Computed values

As replacing Rh at the coherent twin interface with (111) twin plane in Rh (No. 225) was studied in DFT-r2SCAN (remark: this method missed its lab check), where its change in fault energy per 1% of sites, estimated for a dilute random solid solution equals -4.1 mJ/m².
MoCl5 adsorbed on a full inhibitor layer of acetic acid (bound by AcOH + OH* → C2H3O2* + H2O; 6.7 per nm²), less one molecule per cell, on OH-terminated amorphous HfO2 (6.7 OH nm⁻²) (10 Pa gas pressure, 1.19 nm² cell) was studied in transition-state theory on r2SCAN+rVV10 (remark: not checked against measurements; one patch of a glass that a learned potential made; with estimated vibrations), where its log10 of the equilibrium fractional coverage by the intact molecule at 400 °C, ignoring reactions equals -4.3.
an extra Ru atom in amorphous Ti42C17N41 (relaxed from the largest voids, mean over sites) was studied in RPBE on r2SCAN geometries (remark: not checked against measurements; a learned potential made the glass), where its E_sol vs. bulk Ru equals 0.90 eV.
An O atom (bonded to 4 In; 3.37 Å from the defect) at an O vacancy (charge +2; the missing O was bonded to 4 In; nearest metals In at 2.4 Å, Ga at 2.4 Å, In at 2.6 Å, In at 2.7 Å and In at 2.7 Å) in amorphous In-Ga-Zn oxide (In:Ga:Zn = 3:1:1) was studied in LAK on r2SCAN geometries (remark: such values missed their lab check; a learned potential made the glass; the structure isn't a minimum in HSE06), where its ¹⁷O quadrupole coupling constant (C_Q) equals -2.47 MHz.